DFT results

When Ga substituting for In (site 1 of 2) in MgIn2HfO6 (R3) (1 in 8) is calculated with r²SCAN, the unit cell dimension a is 5.357 Å, the lattice parameter c is 14.38 Å, the average nearest-neighbor distance at the 6-coordinate dopant site is 2.072 Å and the change in average atomic volume is -1.419 %.
When Zr2PdSb3 (P-4m2) is calculated with r²SCAN, the unit cell dimension a is 3.958 Å, the lattice parameter c is 8.628 Å, the density ρ is 8.039 g/cc, the average nearest-neighbor distance ⟨d<sub>NN</sub>⟩ is 2.922 Å and the average distance from Sb to its 5 nearest neighbors is 2.952 Å.
We ran r²SCAN on Pd replacing Ir (Pd<sub>Ir</sub>) in CaZrIr<sub>4</sub>Si<sub>4</sub> (P4/mmm) (1 of 12 replaced) and found that its unit cell dimension a is 4.017 Å, its lattice parameter c is 9.949 Å, its average nearest-neighbor distance at the 4-coordinate dopant site is 2.432 Å and its change in average atomic volume is 0.183 %.
When CdZn<sub>3</sub>S<sub>3</sub>Se (P3m1) is calculated with r²SCAN, the unit cell dimension a is 3.933 Å and the lattice parameter c is 12.98 Å.
When BaCuSi<sub>2</sub>P<sub>3</sub> (P2<sub>1</sub>/m) is calculated with r²SCAN, the unit cell dimension a is 4.556 Å, the unit-cell parameter b is 10.19 Å and the lattice parameter c is 6.964 Å.
We ran r²SCAN on Hf replacing In (Hf<sub>In</sub>) in B1 InSe (1 of 16 replaced) and found that its unit cell dimension a is 5.888 Å, its average nearest-neighbor distance at the 6-coordinate dopant site is 2.703 Å and its change in average atomic volume is 1.184 %.
We ran r²SCAN on Ir substituting for Ru in SrRu2O6 (P-31m) (1 in 6) and found that its unit cell dimension a is 5.230 Å, its lattice parameter c is 5.240 Å, its average nearest-neighbor distance at the 6-coordinate dopant site is 1.954 Å and its change in average atomic volume is 1.352 %.
We ran r²SCAN on Hf<sub>2</sub>Ta<sub>2</sub>V<sub>3</sub>C<sub>7</sub> (R-3m) and found that its unit cell dimension a is 3.117 Å and its lattice parameter c is 52.73 Å.
We ran GGA-PBEsol on Fe replacing Ta (Fe<sub>Ta</sub>) in L12 TaCo<sub>3</sub> (1 of 8 replaced) and found that its unit cell dimension a is 3.574 Å, its average nearest-neighbor distance at the 12-coordinate dopant site is 2.472 Å and its change in average atomic volume is -1.302 %.
When TaS2 (P-3m1) is measured, a = 3.35, c = 5.9 Å (1T). When 1T-TaS2 (P-3m1) is calculated with r2SCAN+D3(BJ), the unit cell dimension a is 3.363 Å and the lattice parameter c is 5.926 Å.
We ran r²SCAN on AgPd2Bi (P4/mmm) and found that its unit cell dimension a is 3.481 Å, its lattice parameter c is 6.083 Å, its density ρ is 11.93 g/cc, its average nearest-neighbor distance ⟨d<sub>NN</sub>⟩ is 2.876 Å and its average distance from Ag to its 14 nearest neighbors is 3.062 Å.
We ran rVV10 on S replacing Se (S<sub>Se</sub>) (next to 2 In, 1 Sb and 1 Se) in InSbSe<sub>4</sub> (P2/m) (1 of 16 replaced) and found that its unit cell dimension a is 5.494 Å, its unit-cell parameter b is 4.016 Å, its lattice parameter c is 7.050 Å, its average nearest-neighbor distance at the 4-coordinate dopant site is 2.806 Å and its change in average atomic volume is -1.096 %.
We ran r2SCAN+D3(BJ) on Ca replacing Ta (Ca<sub>Ta</sub>) (13-fold site) in Ta<sub>2</sub>Se (P4/nmm) (1 of 16 replaced) and found that its unit cell dimension a is 3.394 Å, its lattice parameter c is 9.942 Å, its average nearest-neighbor distance at the 13-coordinate dopant site is 3.110 Å and its change in average atomic volume is 2.173 %.
When Sc<sub>3</sub>In<sub>3</sub>Ga<sub>2</sub>N<sub>8</sub> (C2/m) is calculated with r²SCAN, the unit cell dimension a is 9.957 Å, the unit-cell parameter b is 4.549 Å and the lattice parameter c is 9.034 Å.
When P replacing As (P<sub>As</sub>) in In<sub>2</sub>Ga<sub>5</sub>As<sub>2</sub>Sb<sub>5</sub> (Imm2) (1 of 4 replaced) is calculated with r²SCAN, the unit cell dimension a is 4.309 Å, the unit-cell parameter b is 30.30 Å, the lattice parameter c is 6.111 Å, the average nearest-neighbor distance at the 4-coordinate dopant site is 2.482 Å and the change in average atomic volume is -0.797 %.
We ran r²SCAN on In<sub>4</sub>Ga<sub>2</sub>AlP<sub>7</sub> (Cm) and found that its unit cell dimension a is 13.38 Å, its unit-cell parameter b is 4.033 Å and its lattice parameter c is 12.14 Å.
As measured, FeNi2 (awaruite, Pm-3m) has a density of 8.1 g/cm³ (natural mineral, specific gravity, minor Co, S and SiO2). When FeNi<sub>2</sub> (I4<sub>1</sub>/amd) is calculated with r²SCAN, the unit cell dimension a is 3.520 Å, the lattice parameter c is 21.27 Å, the density ρ is 8.733 g/cc, the average nearest-neighbor distance ⟨d<sub>NN</sub>⟩ is 2.478 Å and the minimum nearest-neighbour distance is 2.473 Å.
We ran r²SCAN on Sc substituting for La in Ba2LaTaO6 (C2/m) (1 in 4) and found that its unit cell dimension a is 10.48 Å, its unit-cell parameter b is 6.045 Å, its lattice parameter c is 6.085 Å, its average nearest-neighbor distance at the 6-coordinate dopant site is 2.185 Å and its change in average atomic volume is -2.740 %.
We ran r²SCAN on Mn substituting for Cr in V3Cr (P4/mmm) (1 in 8) and found that its unit cell dimension a is 2.921 Å, its lattice parameter c is 5.943 Å, its average nearest-neighbor distance at the 8-coordinate dopant site is 2.497 Å and its change in average atomic volume is -0.330 %.
When Sr<sub>2</sub>Au<sub>3</sub>AgGa<sub>4</sub> (C222) is calculated with r²SCAN, the unit cell dimension a is 6.307 Å, the unit-cell parameter b is 6.334 Å and the lattice parameter c is 10.71 Å.
We ran r²SCAN on Cu3BiS4 (I-42m) and found that its unit cell dimension a is 5.470 Å and its lattice parameter c is 10.80 Å.
When HfRh<sub>2</sub>Ga (I4/mmm) is calculated with r²SCAN, the unit cell dimension a is 4.209 Å and the lattice parameter c is 6.899 Å.
We ran r²SCAN on Re substituting for Mo (next to 2 V and 6 W) in VW5Mo6 (Immm) (1 in 12) and found that its unit cell dimension a is 4.446 Å, its unit-cell parameter b is 6.287 Å, its lattice parameter c is 13.32 Å, its average nearest-neighbor distance at the 8-coordinate dopant site is 2.715 Å and its change in average atomic volume is -0.247 %.
When Pb replacing In (Pb<sub>In</sub>) (next to 12 Cu, 3 In and 1 Mg) in MgCu<sub>8</sub>In<sub>3</sub> (P3m1) (1 of 9 replaced) is calculated with r²SCAN, the unit cell dimension a is 5.051 Å, the lattice parameter c is 7.902 Å, the average nearest-neighbor distance at the 16-coordinate dopant site is 2.991 Å and the change in average atomic volume is 1.017 %.